Simulation summary

An In atom (bonded to 6 O; 3.08 Å from the defect) at interstitial H (charge +1; as a hydroxyl; nearest metals Ga at 2.5 Å, Zn at 2.5 Å, Zn at 2.5 Å, Zn at 2.6 Å and Ga at 3.0 Å) in amorphous InGaZnO4 was studied in r2SCAN (remark: not checked against measurements; a learned potential made the glass; without the cell's charged background, about 0.2 eV higher per unit of positive charge; with the core hole its sign may differ), where its In 1s binding energy shift without final-state effects, relative to the In average in the defect-free film equals 0.33 eV and its change in the atom's initial-state In 1s binding energy on introducing the defect equals 0.28 eV.